Relaxed structures from a DFT study of Al(CH3)3 adsorbed on Al-terminated Al3Ta(110) precovered with 3.6 N(CH3)2 per nm²

They can include metastable forms and reference structures, such as a clean host or a free molecule. Learned potentials proposed many of the starting structures, and made any amorphous part.

A slab (Al67C13H39N5Ta18), relaxed in rev-vdW-DF2 with the first 48 atoms held:
142
Lattice="10.8783 0 0 -2.7196 12.8247 0 0 0 27.5" pbc="T T F"
Al 1.36 2.138 6
Al 4.079 2.138 6
Al 6.799 2.138 6
Al 9.518 2.138 6
Al -1.36 6.412 6
Al 1.36 6.412 6
Al 4.079 6.412 6
Al 6.799 6.412 6
Al -1.36 10.687 6
Al 1.36 10.687 6
Al 4.079 10.687 6
Al 6.799 10.687 6
Al 0 0 7.36
Ta 2.72 0 7.36
Al 5.439 0 7.36
Ta 8.159 0 7.36
Ta 0 4.275 7.36
Al 2.72 4.275 7.36
Ta 5.439 4.275 7.36
Al 8.159 4.275 7.36
Al 0 8.55 7.36
Ta 2.72 8.55 7.36
Al 5.439 8.55 7.36
Ta 8.159 8.55 7.36
Al 1.36 2.138 8.72
Al 4.079 2.138 8.72
Al 6.799 2.138 8.72
Al 9.518 2.138 8.72
Al -1.36 6.412 8.72
Al 1.36 6.412 8.72
Al 4.079 6.412 8.72
Al 6.799 6.412 8.72
Al -1.36 10.687 8.72
Al 1.36 10.687 8.72
Al 4.079 10.687 8.72
Al 6.799 10.687 8.72
Ta 0 0 10.079
Al 2.72 0 10.079
Ta 5.439 0 10.079
Al 8.159 0 10.079
Al 0 4.275 10.079
Ta 2.72 4.275 10.079
Al 5.439 4.275 10.079
Ta 8.159 4.275 10.079
Ta 0 8.55 10.079
Al 2.72 8.55 10.079
Ta 5.439 8.55 10.079
Al 8.159 8.55 10.079
Al 6.785 2.134 11.422
Al 9.541 2.123 11.419
Al 1.35 6.414 11.381
Al 6.803 6.4 11.41
Al 9.505 6.412 11.431
Al 1.349 10.699 11.375
Al 4.078 10.684 11.37
Al 6.799 10.681 11.379
Al 1.374 2.131 11.501
Al 4.074 2.14 11.507
Al 4.079 6.408 11.453
Al -1.353 10.698 11.498
Ta 5.449 4.286 12.747
Ta 8.137 8.582 12.721
Ta 5.436 12.818 12.745
Ta 2.736 0.005 12.774
Ta 0.001 4.284 12.752
Ta 2.703 8.556 12.832
Al 5.436 0.012 12.894
Al -2.69 12.8 12.944
Al 2.736 4.287 12.979
Al 8.16 4.252 12.953
Al 5.444 8.492 12.994
Al -0.059 8.583 13.01
Al 1.332 10.722 13.948
Al 1.304 6.405 13.978
Al 4.115 10.692 13.965
Al 6.796 10.668 13.966
Al 6.805 2.101 14.108
Al 9.472 2.128 14.099
Al 6.835 6.383 14.085
Al 9.504 6.4 14.132
Al 4.132 6.389 14.23
Al 1.278 2.14 14.412
Al 4.115 2.13 14.413
Al -1.348 10.71 14.431
N 8.14 6.367 15.618
N 5.687 1.729 15.711
N -0.318 1.865 15.711
Al 2.77 8.258 15.716
H 2.724 12.445 15.709
N 2.689 2.481 15.78
H 2.619 4.596 15.804
H 8.207 8.468 15.772
H 7.903 12.576 15.792
H 8.097 4.292 15.97
H 2.63 0.412 16.228
H -0.331 3.923 16.22
C 5.863 0.411 16.347
H 5.822 3.753 16.293
C 4.363 6.615 16.344
N -1.292 10.683 16.309
C 10.306 0.598 16.41
H 4.769 5.593 16.397
C 8.153 7.594 16.43
H 6.933 0.183 16.513
C 2.702 3.76 16.511
C 8.102 5.23 16.539
H 0.256 7.984 16.459
H 0.786 11.05 16.461
H 9.23 0.48 16.645
H 1.003 6.382 16.638
H 5.19 7.301 16.581
H 4.65 9.923 16.607
C 5.945 2.755 16.735
C -0.508 2.945 16.692
C 1.195 7.468 16.721
H 7.517 10.37 16.665
C 2.676 1.374 16.76
C 3.657 9.571 16.945
H 6.976 2.668 17.128
H 9.342 2.92 17.096
H 3.628 3.883 17.09
H 9.028 7.598 17.102
H 7.243 7.663 17.053
H 3.029 10.463 17.105
C -0.088 10.826 17.1
H 1.863 3.83 17.219
H 8.979 5.247 17.209
H 7.197 5.275 17.171
H 3.639 6.654 17.177
C 8.467 10.503 17.212
H 5.348 0.368 17.322
H -0.012 0.559 17.358
H 1.804 1.449 17.428
H 3.574 1.393 17.396
H 5.262 2.647 17.596
H 0.172 2.821 17.551
H 0.15 9.906 17.671
H 1.393 7.66 17.794
H -0.173 11.648 17.845
H 3.807 9.104 17.936
H 8.605 9.628 17.878
H 8.341 11.376 17.885

A slab (Al67C13H39N5Ta18), relaxed in rev-vdW-DF2 with the first 48 atoms held:
142
Lattice="10.8783 0 0 -2.7196 12.8247 0 0 0 27.5" pbc="T T F"
Al 1.36 2.138 6
Al 4.079 2.138 6
Al 6.799 2.138 6
Al 9.518 2.138 6
Al -1.36 6.412 6
Al 1.36 6.412 6
Al 4.079 6.412 6
Al 6.799 6.412 6
Al -1.36 10.687 6
Al 1.36 10.687 6
Al 4.079 10.687 6
Al 6.799 10.687 6
Al 0 0 7.36
Ta 2.72 0 7.36
Al 5.439 0 7.36
Ta 8.159 0 7.36
Ta 0 4.275 7.36
Al 2.72 4.275 7.36
Ta 5.439 4.275 7.36
Al 8.159 4.275 7.36
Al 0 8.55 7.36
Ta 2.72 8.55 7.36
Al 5.439 8.55 7.36
Ta 8.159 8.55 7.36
Al 1.36 2.138 8.72
Al 4.079 2.138 8.72
Al 6.799 2.138 8.72
Al 9.518 2.138 8.72
Al -1.36 6.412 8.72
Al 1.36 6.412 8.72
Al 4.079 6.412 8.72
Al 6.799 6.412 8.72
Al -1.36 10.687 8.72
Al 1.36 10.687 8.72
Al 4.079 10.687 8.72
Al 6.799 10.687 8.72
Ta 0 0 10.079
Al 2.72 0 10.079
Ta 5.439 0 10.079
Al 8.159 0 10.079
Al 0 4.275 10.079
Ta 2.72 4.275 10.079
Al 5.439 4.275 10.079
Ta 8.159 4.275 10.079
Ta 0 8.55 10.079
Al 2.72 8.55 10.079
Ta 5.439 8.55 10.079
Al 8.159 8.55 10.079
Al 1.365 2.146 11.429
Al 6.808 2.143 11.444
Al 9.512 2.142 11.433
Al 4.075 2.15 11.44
Al -1.36 6.418 11.407
Al 1.361 6.419 11.407
Al 4.091 6.417 11.427
Al 6.789 6.418 11.428
Al -1.363 10.694 11.434
Al 1.366 10.696 11.436
Al 4.071 10.697 11.443
Al 6.807 10.692 11.441
Ta 2.719 0.001 12.728
Ta 5.443 4.26 12.729
Ta 2.721 8.522 12.739
Ta 8.16 8.521 12.736
Ta 0 4.258 12.777
Ta 5.442 12.794 12.755
Al 2.73 4.289 12.911
Al 8.151 4.279 12.92
Al 5.44 8.572 12.943
Al 0.003 0.011 12.954
Al 5.439 0.033 12.97
Al 0.001 8.579 13.053
Al -1.351 6.418 14.025
Al 1.352 6.421 14.026
Al 9.506 2.147 14.146
Al 1.374 2.156 14.138
Al 4.097 6.418 14.141
Al 6.787 6.415 14.14
Al -1.343 10.738 14.136
Al 1.35 10.741 14.136
Al 4.069 2.191 14.171
Al 6.816 2.187 14.179
Al 4.05 10.688 14.177
Al 6.826 10.684 14.176
N 8.208 2.343 15.679
N 2.677 2.373 15.665
N 5.442 6.57 15.66
N 2.663 10.79 15.672
N 8.218 10.773 15.666
H 2.7 4.495 15.784
H 8.217 4.463 15.813
H 2.554 8.687 15.935
H 5.437 8.688 15.875
H 8.327 8.667 15.918
H 10.855 0.048 15.963
H 5.465 0.07 15.95
H 5.45 4.476 16.023
H 2.711 0.303 16.095
H 8.162 0.265 16.09
C 2.548 3.619 16.431
C 8.341 3.581 16.457
C 5.439 7.781 16.5
C 2.492 9.605 16.535
C 8.394 9.583 16.522
C 2.686 11.971 16.547
C 8.2 1.22 16.634
C 2.675 1.262 16.631
C 5.451 5.42 16.589
C 8.193 11.945 16.552
H 9.344 3.635 16.923
H 1.535 3.694 16.872
H -1.493 9.604 17.016
H 1.504 9.63 17.037
H 4.547 7.793 17.148
H 6.331 7.797 17.148
H 4.565 5.455 17.245
H 6.347 5.46 17.232
H 1.878 6.63 17.207
H 9.06 6.63 17.173
H 3.558 11.93 17.225
H 7.319 11.898 17.227
H -1.777 11.977 17.178
H 1.776 12.01 17.17
H 9.108 1.242 17.264
H 1.764 1.294 17.256
H 3.548 1.336 17.306
H 7.324 1.292 17.305
H 3.283 3.65 17.254
H 7.589 3.618 17.265
H 3.269 9.582 17.32
H 7.623 9.556 17.312
C 1.72 6.509 18.294
C 9.204 6.521 18.264
Al 0.015 5.591 18.648
H 2.592 5.969 18.697
H 8.322 5.995 18.662
H 1.727 7.526 18.721
H 9.202 7.544 18.678
H 0.833 3.185 19.229
H 9.941 3.286 19.417
C 0.006 3.838 19.547
H 0.136 3.993 20.634

A slab (Al67C13H39N5Ta18), relaxed in rev-vdW-DF2 with the first 48 atoms held:
142
Lattice="10.8783 0 0 -2.7196 12.8247 0 0 0 27.5" pbc="T T F"
Al 1.36 2.138 6
Al 4.079 2.138 6
Al 6.799 2.138 6
Al 9.518 2.138 6
Al -1.36 6.412 6
Al 1.36 6.412 6
Al 4.079 6.412 6
Al 6.799 6.412 6
Al -1.36 10.687 6
Al 1.36 10.687 6
Al 4.079 10.687 6
Al 6.799 10.687 6
Al 0 0 7.36
Ta 2.72 0 7.36
Al 5.439 0 7.36
Ta 8.159 0 7.36
Ta 0 4.275 7.36
Al 2.72 4.275 7.36
Ta 5.439 4.275 7.36
Al 8.159 4.275 7.36
Al 0 8.55 7.36
Ta 2.72 8.55 7.36
Al 5.439 8.55 7.36
Ta 8.159 8.55 7.36
Al 1.36 2.138 8.72
Al 4.079 2.138 8.72
Al 6.799 2.138 8.72
Al 9.518 2.138 8.72
Al -1.36 6.412 8.72
Al 1.36 6.412 8.72
Al 4.079 6.412 8.72
Al 6.799 6.412 8.72
Al -1.36 10.687 8.72
Al 1.36 10.687 8.72
Al 4.079 10.687 8.72
Al 6.799 10.687 8.72
Ta 0 0 10.079
Al 2.72 0 10.079
Ta 5.439 0 10.079
Al 8.159 0 10.079
Al 0 4.275 10.079
Ta 2.72 4.275 10.079
Al 5.439 4.275 10.079
Ta 8.159 4.275 10.079
Ta 0 8.55 10.079
Al 2.72 8.55 10.079
Ta 5.439 8.55 10.079
Al 8.159 8.55 10.079
Al 1.372 2.142 11.427
Al 4.069 2.143 11.428
Al 6.798 2.143 11.406
Al 9.52 2.144 11.406
Al -1.354 6.422 11.435
Al 1.351 6.422 11.442
Al 4.087 6.418 11.44
Al 6.796 6.42 11.433
Al -1.365 10.7 11.441
Al 1.369 10.693 11.445
Al 4.072 10.691 11.434
Al 6.804 10.696 11.43
Ta 0 4.247 12.739
Ta 5.44 4.245 12.736
Ta 8.158 8.551 12.729
Ta 0.003 12.81 12.729
Ta 2.722 8.518 12.755
Ta 5.438 12.807 12.774
Al 0.009 0.013 12.912
Al 5.431 0.003 12.921
Al 2.72 4.296 12.941
Al -0.001 8.587 12.972
Al 5.441 8.563 12.955
Al 8.159 4.302 13.053
Al 6.807 2.14 14.025
Al 9.509 2.143 14.025
Al 1.376 2.141 14.141
Al 4.066 2.138 14.141
Al -1.371 6.467 14.132
Al 6.815 6.462 14.131
Al 4.066 10.699 14.148
Al 6.81 10.708 14.142
Al 1.33 6.414 14.173
Al 4.105 6.41 14.172
Al -1.374 10.746 14.177
Al 1.376 10.739 14.182
N 2.72 2.301 15.661
N -0.057 6.514 15.669
N 5.497 6.492 15.664
N 2.77 10.89 15.68
N 8.107 10.921 15.67
H 5.513 0.185 15.823
H 10.813 0.218 15.801
H -0.162 4.409 15.925
H 2.715 4.42 15.861
H 5.593 4.385 15.905
H 2.721 0.21 16.038
H 0.022 8.616 15.956
H 5.421 8.59 15.969
H 2.717 8.81 16.082
H 8.157 8.848 16.089
C 7.971 12.162 16.447
C 2.714 3.517 16.49
C -0.233 5.327 16.525
C 5.674 5.299 16.51
C -0.037 7.691 16.549
C 2.902 12.126 16.466
C 2.723 1.157 16.598
C 5.478 7.661 16.555
C 2.756 9.763 16.63
C 8.119 9.804 16.63
H 3.898 12.177 16.947
H 6.968 12.22 16.913
H 6.673 5.319 16.991
H 9.65 5.355 17.015
H 1.82 3.535 17.135
H 3.602 3.538 17.143
H 1.832 1.198 17.249
H 3.616 1.198 17.244
H 6.308 2.279 17.188
H 9.933 2.31 17.173
H 0.832 7.649 17.23
H 4.607 7.613 17.234
H -0.95 7.726 17.17
H 6.39 7.688 17.177
H -2.151 12.203 17.25
H 0.53 5.305 17.325
H 4.918 5.276 17.317
H 1.878 9.834 17.299
H 3.662 9.78 17.262
H 7.212 9.828 17.261
H -1.883 9.88 17.3
H 2.135 12.167 17.259
C 6.43 2.369 18.284
C 9.819 2.4 18.269
H 6.419 1.339 18.677
H 9.852 1.371 18.665
H -0.177 2.937 18.651
H 5.542 2.89 18.675
Al 8.118 3.284 18.711
H 7.202 5.591 19.505
H 8.985 5.619 19.482
C 8.105 4.991 19.692
H 8.123 4.783 20.778

A slab (Al67C13H39N5Ta18), relaxed in rev-vdW-DF2 with the first 48 atoms held:
142
Lattice="10.8783 0 0 -2.7196 12.8247 0 0 0 27.5" pbc="T T F"
Al 1.36 2.138 6
Al 4.079 2.138 6
Al 6.799 2.138 6
Al 9.518 2.138 6
Al -1.36 6.412 6
Al 1.36 6.412 6
Al 4.079 6.412 6
Al 6.799 6.412 6
Al -1.36 10.687 6
Al 1.36 10.687 6
Al 4.079 10.687 6
Al 6.799 10.687 6
Al 0 0 7.36
Ta 2.72 0 7.36
Al 5.439 0 7.36
Ta 8.159 0 7.36
Ta 0 4.275 7.36
Al 2.72 4.275 7.36
Ta 5.439 4.275 7.36
Al 8.159 4.275 7.36
Al 0 8.55 7.36
Ta 2.72 8.55 7.36
Al 5.439 8.55 7.36
Ta 8.159 8.55 7.36
Al 1.36 2.138 8.72
Al 4.079 2.138 8.72
Al 6.799 2.138 8.72
Al 9.518 2.138 8.72
Al -1.36 6.412 8.72
Al 1.36 6.412 8.72
Al 4.079 6.412 8.72
Al 6.799 6.412 8.72
Al -1.36 10.687 8.72
Al 1.36 10.687 8.72
Al 4.079 10.687 8.72
Al 6.799 10.687 8.72
Ta 0 0 10.079
Al 2.72 0 10.079
Ta 5.439 0 10.079
Al 8.159 0 10.079
Al 0 4.275 10.079
Ta 2.72 4.275 10.079
Al 5.439 4.275 10.079
Ta 8.159 4.275 10.079
Ta 0 8.55 10.079
Al 2.72 8.55 10.079
Ta 5.439 8.55 10.079
Al 8.159 8.55 10.079
Al 1.379 2.144 11.426
Al 9.508 2.15 11.419
Al 1.355 6.412 11.36
Al 4.083 6.405 11.386
Al 6.795 6.409 11.386
Al -1.373 10.693 11.429
Al 1.35 10.688 11.382
Al 6.803 10.698 11.41
Al 4.093 2.134 11.498
Al 6.801 2.147 11.505
Al -1.356 6.41 11.486
Al 4.078 10.688 11.451
Ta 0.017 4.281 12.747
Ta 8.137 8.518 12.716
Ta 5.446 12.804 12.735
Ta 5.438 4.271 12.782
Ta 2.7 8.543 12.831
Ta 0.003 12.818 12.76
Al 2.734 4.261 12.9
Al 8.169 4.306 12.941
Al 0.002 0.03 12.954
Al -0.056 8.527 12.999
Al 5.443 8.604 12.993
Al 2.736 12.807 12.98
Al 1.33 6.384 13.926
Al 4.112 6.4 13.99
Al 6.788 6.43 13.977
Al 1.302 10.694 13.981
Al 1.325 2.181 14.115
Al 9.54 2.161 14.088
Al -1.371 10.687 14.124
Al 6.836 10.728 14.088
Al 4.129 10.704 14.23
Al 6.823 2.085 14.412
Al 4.003 2.152 14.418
Al -1.358 6.449 14.411
N 8.158 10.736 15.614
N 8.396 2.362 15.68
N 2.436 2.526 15.719
H 2.569 4.645 15.718
Al 2.765 8.84 15.717
N 5.394 1.794 15.798
H 8.092 4.449 15.811
H 8.083 8.637 15.77
H 2.566 12.504 15.798
H -2.64 12.809 15.969
H 8.577 0.314 16.155
H 2.365 0.494 16.299
H 5.473 3.864 16.294
N -1.304 6.568 16.282
C 4.345 10.482 16.344
C 8.559 3.64 16.383
C 2.224 3.829 16.369
H 0.795 6.38 16.438
H 0.242 9.143 16.44
C 8.12 9.512 16.427
H 4.724 11.513 16.412
C 5.35 0.507 16.517
H 9.627 3.889 16.516
C 8.232 11.87 16.535
H 1.152 3.988 16.579
H 7.485 6.718 16.627
H 5.187 9.814 16.583
H 1.013 10.733 16.624
C 8.656 1.29 16.652
C 2.193 1.488 16.734
H 4.683 7.254 16.653
C 1.187 9.644 16.707
C 5.417 2.885 16.798
C 3.656 7.535 16.953
H 6.245 0.363 17.137
H 9.672 1.395 17.075
H 1.152 1.543 17.105
C -0.105 6.416 17.075
H 3.083 6.598 17.064
H -1.856 9.441 17.06
H 7.236 9.512 17.091
H -1.729 11.808 17.146
H 4.477 0.446 17.185
C 8.438 6.622 17.178
H 3.62 10.421 17.176
H 7.37 11.865 17.225
H 2.776 3.898 17.321
H 4.515 2.862 17.427
H 8.09 3.597 17.378
H 7.951 1.338 17.499
H 6.281 2.779 17.471
H 2.849 1.623 17.611
H -0.115 5.488 17.69
H 8.359 5.711 17.806
H 0.032 7.262 17.78
H 1.375 9.45 17.781
H 8.509 7.47 17.889
H 3.73 7.985 17.96

A slab (Al67C13H39N5Ta18), relaxed in rev-vdW-DF2 with the first 48 atoms held:
142
Lattice="10.8783 0 0 -2.7196 12.8247 0 0 0 27.5" pbc="T T F"
Al 1.36 2.138 6
Al 4.079 2.138 6
Al 6.799 2.138 6
Al 9.518 2.138 6
Al -1.36 6.412 6
Al 1.36 6.412 6
Al 4.079 6.412 6
Al 6.799 6.412 6
Al -1.36 10.687 6
Al 1.36 10.687 6
Al 4.079 10.687 6
Al 6.799 10.687 6
Al 0 0 7.36
Ta 2.72 0 7.36
Al 5.439 0 7.36
Ta 8.159 0 7.36
Ta 0 4.275 7.36
Al 2.72 4.275 7.36
Ta 5.439 4.275 7.36
Al 8.159 4.275 7.36
Al 0 8.55 7.36
Ta 2.72 8.55 7.36
Al 5.439 8.55 7.36
Ta 8.159 8.55 7.36
Al 1.36 2.138 8.72
Al 4.079 2.138 8.72
Al 6.799 2.138 8.72
Al 9.518 2.138 8.72
Al -1.36 6.412 8.72
Al 1.36 6.412 8.72
Al 4.079 6.412 8.72
Al 6.799 6.412 8.72
Al -1.36 10.687 8.72
Al 1.36 10.687 8.72
Al 4.079 10.687 8.72
Al 6.799 10.687 8.72
Ta 0 0 10.079
Al 2.72 0 10.079
Ta 5.439 0 10.079
Al 8.159 0 10.079
Al 0 4.275 10.079
Ta 2.72 4.275 10.079
Al 5.439 4.275 10.079
Ta 8.159 4.275 10.079
Ta 0 8.55 10.079
Al 2.72 8.55 10.079
Ta 5.439 8.55 10.079
Al 8.159 8.55 10.079
Al 1.364 2.146 11.429
Al 6.808 2.143 11.444
Al 9.512 2.142 11.433
Al 4.074 2.15 11.44
Al -1.361 6.418 11.407
Al 1.361 6.419 11.407
Al 4.091 6.417 11.428
Al 6.788 6.418 11.428
Al -1.363 10.694 11.434
Al 1.365 10.696 11.436
Al 4.071 10.697 11.443
Al 6.807 10.692 11.441
Ta 2.719 0.002 12.729
Ta 5.442 4.259 12.729
Ta 2.72 8.522 12.739
Ta 8.16 8.521 12.736
Ta -0.001 4.258 12.777
Ta 5.442 12.793 12.755
Al 2.729 4.288 12.911
Al 8.15 4.279 12.92
Al 5.44 8.572 12.943
Al 0.002 0.011 12.955
Al 5.438 0.034 12.97
Al 0.001 8.579 13.053
Al -1.352 6.418 14.025
Al 1.352 6.421 14.026
Al 9.504 2.148 14.145
Al 1.372 2.156 14.14
Al 4.096 6.418 14.141
Al 6.786 6.415 14.14
Al -1.343 10.737 14.136
Al 1.349 10.742 14.136
Al 4.066 2.192 14.173
Al 6.813 2.185 14.178
Al 4.05 10.689 14.177
Al 6.827 10.683 14.176
N 8.203 2.342 15.675
N 2.672 2.374 15.668
N 5.441 6.571 15.661
N 2.663 10.793 15.67
N 8.218 10.77 15.668
H 2.683 4.495 15.788
H 8.194 4.463 15.807
H 5.465 0.073 15.948
H 2.553 8.691 15.935
H 5.44 8.688 15.875
H 8.327 8.663 15.919
H 10.856 0.044 15.965
H 5.445 4.477 16.024
H 2.709 0.303 16.097
H 8.164 0.265 16.089
C 2.54 3.618 16.436
C 8.331 3.583 16.451
C 5.439 7.782 16.499
C 2.492 9.609 16.535
C 8.394 9.579 16.523
C 2.687 11.975 16.545
C 8.201 1.221 16.632
C 2.673 1.262 16.634
C 5.447 5.421 16.589
C 8.193 11.941 16.554
H 9.337 3.647 16.909
H 1.53 3.685 16.885
H -1.492 9.6 17.017
H 1.505 9.635 17.036
H 4.546 7.796 17.146
H 6.329 7.796 17.149
H 4.559 5.457 17.244
H 6.341 5.46 17.234
H 9.091 6.61 17.18
H 1.911 6.652 17.204
H 3.558 11.934 17.223
H 7.319 11.894 17.229
H -1.777 11.973 17.18
H 1.776 12.014 17.168
H 9.111 1.245 17.259
H 1.762 1.293 17.26
H 3.546 1.337 17.308
H 7.327 1.291 17.306
H 7.584 3.614 17.263
H 3.28 3.653 17.254
H 3.269 9.585 17.319
H 7.624 9.553 17.314
C 1.749 6.546 18.292
C 9.232 6.485 18.269
Al 0.066 5.591 18.646
H 8.362 5.931 18.654
H 2.63 6.033 18.709
H 9.205 7.5 18.701
H 1.728 7.57 18.701
H 10.172 3.159 19.186
H 1.052 3.31 19.442
C 0.089 3.834 19.539
H -0.089 3.98 20.62

A slab (Al67C13H39N5Ta18), relaxed in rev-vdW-DF2 with the first 48 atoms held:
142
Lattice="10.8783 0 0 -2.7196 12.8247 0 0 0 30" pbc="T T F"
Al 1.36 2.138 6
Al 4.079 2.138 6
Al 6.799 2.138 6
Al 9.518 2.138 6
Al -1.36 6.412 6
Al 1.36 6.412 6
Al 4.079 6.412 6
Al 6.799 6.412 6
Al -1.36 10.687 6
Al 1.36 10.687 6
Al 4.079 10.687 6
Al 6.799 10.687 6
Al 0 0 7.36
Ta 2.72 0 7.36
Al 5.439 0 7.36
Ta 8.159 0 7.36
Ta 0 4.275 7.36
Al 2.72 4.275 7.36
Ta 5.439 4.275 7.36
Al 8.159 4.275 7.36
Al 0 8.55 7.36
Ta 2.72 8.55 7.36
Al 5.439 8.55 7.36
Ta 8.159 8.55 7.36
Al 1.36 2.138 8.72
Al 4.079 2.138 8.72
Al 6.799 2.138 8.72
Al 9.518 2.138 8.72
Al -1.36 6.412 8.72
Al 1.36 6.412 8.72
Al 4.079 6.412 8.72
Al 6.799 6.412 8.72
Al -1.36 10.687 8.72
Al 1.36 10.687 8.72
Al 4.079 10.687 8.72
Al 6.799 10.687 8.72
Ta 0 0 10.079
Al 2.72 0 10.079
Ta 5.439 0 10.079
Al 8.159 0 10.079
Al 0 4.275 10.079
Ta 2.72 4.275 10.079
Al 5.439 4.275 10.079
Ta 8.159 4.275 10.079
Ta 0 8.55 10.079
Al 2.72 8.55 10.079
Ta 5.439 8.55 10.079
Al 8.159 8.55 10.079
Al 1.365 2.145 11.432
Al 6.808 2.143 11.446
Al 9.512 2.141 11.436
Al 4.075 2.15 11.442
Al -1.36 6.418 11.408
Al 1.361 6.419 11.408
Al 4.091 6.417 11.426
Al 6.789 6.418 11.426
Al -1.363 10.695 11.435
Al 1.365 10.697 11.437
Al 4.071 10.697 11.445
Al 6.806 10.693 11.442
Ta 2.719 0.001 12.732
Ta 5.442 4.26 12.73
Ta 2.72 8.522 12.739
Ta 8.159 8.521 12.737
Ta 0 4.259 12.774
Ta 5.442 12.795 12.757
Al 2.728 4.288 12.913
Al 8.152 4.28 12.92
Al 5.44 8.571 12.945
Al 0.002 0.012 12.959
Al 5.438 0.035 12.973
Al 0.001 8.576 13.049
Al -1.353 6.417 14.028
Al 1.352 6.419 14.029
Al 1.372 2.159 14.146
Al 4.096 6.415 14.138
Al 6.784 6.413 14.137
Al -1.345 10.732 14.138
Al 1.349 10.737 14.138
Al 4.064 2.196 14.177
Al 6.817 2.189 14.184
Al 9.507 2.151 14.152
Al 4.05 10.688 14.179
Al 6.826 10.685 14.179
N 8.21 2.345 15.684
N 2.669 2.373 15.678
N 5.44 6.571 15.663
N 2.66 10.784 15.677
N 8.22 10.765 15.674
H 2.66 4.495 15.82
H 8.218 4.465 15.829
H 2.558 8.68 15.948
H 5.434 8.688 15.871
H 8.313 8.659 15.932
H -0.007 0.041 15.968
H 5.452 0.064 15.952
H 5.444 4.479 16.032
H 2.726 0.299 16.085
H 8.16 0.265 16.083
C 2.539 3.611 16.462
C 8.338 3.581 16.472
C 5.435 7.782 16.496
C 2.497 9.601 16.545
C 8.385 9.575 16.533
C 8.197 1.217 16.634
C 2.686 1.252 16.633
C 5.446 5.426 16.593
C 8.2 11.938 16.558
C 2.684 11.967 16.55
H 9.334 3.64 16.95
H 1.54 3.67 16.936
H -1.504 9.592 17.032
H 4.542 7.798 17.144
H 6.324 7.802 17.149
H 1.512 9.626 17.052
H 4.558 5.463 17.25
H 6.34 5.464 17.24
H 3.56 11.933 17.222
H 7.326 11.9 17.233
H -1.769 11.965 17.185
H 1.778 12.001 17.181
H 9.1 1.234 17.27
H 1.78 1.268 17.265
H 3.565 1.327 17.3
H 7.317 1.285 17.3
H 3.303 3.643 17.259
H 7.573 3.611 17.268
H 3.278 9.586 17.326
H 7.61 9.561 17.32
H 0.018 2.377 18.943
H 0.191 0.702 19.489
C 0.102 1.741 19.843
H 3.396 0.674 19.932
H 10.023 1.841 20.378
H 4.203 2.112 20.603
C 3.372 1.404 20.755
Al 1.645 2.332 20.913
H 3.608 0.855 21.683
H 0.555 4.453 21.945
H 2.33 4.563 22.023
C 1.475 3.874 22.118
H 1.46 3.552 23.174
